DFT results

[HSE06] triclinic Li6P2Te3Se5 (P1): calculated energy gap = 2.17 eV
[HSE06] rhombohedral HfZrTi2N4(11-20) surface (R-3m), 6.2 Å thick film: E_vac − EF = 2.87 eV
[r²SCAN] rhombohedral BeCd3TeSe3 (R3m): electron effective mass = 0.14 m_e
[HSE06] monoclinic MgSc6Ir5 (C2/m), platinum incorporated on the iridium sublattice (site 1 of 3), site fraction 1/10: substitution energy = -0.36 eV
[PBEsol] orthorhombic Nd2Cu2Cd(110) surface (Cmmm), 4.0 Å thick film: total magnetic moment per atom = 1.58 Bohr magnetons per atom
[vdW-DF-C09] tetragonal Ca3Pd2(100) surface (P4/mbm), 15.4 Å thick film: calculated energy gap = 0.00 eV
[r²SCAN] Ni4PdAlGa2 (P4/mmm): lattice parameter along the a axis = 3.805 Å, c-axis lattice parameter = 6.651 Å, mass per unit volume = 8.754 g/cm³, mean nearest-neighbour (NN) spacing = 2.491 Å, average bond length from Al to its 12 closest atoms = 2.532 Å, average bond length from Ga to its 12 closest atoms = 2.582 Å
[r²SCAN] monoclinic In2HfCl2Br4(001) surface (C2/m), 6.0 Å thick film: electron affinity χ = 3.63 eV
[HSE06] Ba8Au2P (C2/m): calculated energy gap = 0.00 eV
[r2SCAN+D3(BJ)-ATM] rhombohedral KLaS2(11-20) surface (R-3m), 6.4 Å thick film: surface energy γ = 0.88 J/m²
[HSE06] MoW3Ru10Cu2 (Imm2): volume per atom = 13.6 Å3/atom
[PBEsol] triclinic InCrBF6 (P1): absorption edge at α = 10 μm⁻¹ = 3.009 eV, reflectivity at 589 nm = 7.389 %, refractive index at 589 nm = 1.746, imaginary refractive index (589 nm) = 0.024, refractive index at 193 nm = 1.318, imaginary refractive index (193 nm) = 0.717
[PBEsol] tetragonal Co3Si(101) surface (I4/mcm), 4.0 Å thick film: mean nearest-neighbour (NN) spacing = 2.378 Å, film thickness measured between the outermost atomic centers = 2.089 Å, shortest interatomic distance d_min = 2.376 Å
[PET-OMat-S (machine-learned potential)] rhombohedral CoPt3Se6 (R-3): volume per atom = 20.8 Å3/atom
[HISS] BeZn2SeTe2 (P3m1), (11-20) surface, 10.2 Å film: calculated direct band gap = 3.090 eV
[v2-sregTM] In2BPAs2 (Imm2): calculated energy gap = 0.00 eV
[r²SCAN] tetragonal SrScHfPt2(100) surface (I-4m2), 6.8 Å thick film: surface energy γ = 1.37 J/m²
[OFR2] TaSi2 (P3212): mean density of states in a window of roughly ±0.4 eV centred on EF = 0.296 states/eV per atom
[r²SCAN] HfFe2Al (P4/mmm), neutral Hf-on-Al antisite, 32-atom cell: mean density of states in a window of roughly ±0.4 eV centred on EF = 0.589 states/eV per atom, spin polarization around the Fermi energy = -37.31 %, highest spin magnetic moment among all atomic sites = 1.172 Bohr magnetons
[HISS] ZrTiCu, (110) thin film, ~9 Å thick, outermost Cu replaced by Li: calculated energy gap = 0.00 eV
[HSE03] rhombohedral K2Na2HgAs2(0001) surface (R-3m), 9.4 Å thick film: electron affinity χ = 1.21 eV
[PBEsol+DMFT] monoclinic Ta3Mo(010) surface (P2_1/m), 4.6 Å thick film: calculated energy gap = 0.00 eV
[MACE-MPA-0 (machine-learned potential)] tetragonal Mg2AgAlSe4 (I-42m): C44 = 23.41 GPa, Poisson's ratio (Hill) = 0.342, vL (polycrystal) = 4.234 km s⁻¹, transverse sound velocity vt of the polycrystalline aggregate = 2.075 km s⁻¹, elastic-constant Debye temperature TD = 233.7 K
[WC] Ag3NbS4 (P-43m), Cd substituting for Ag, 1 in 12: substitution energy = 0.51 eV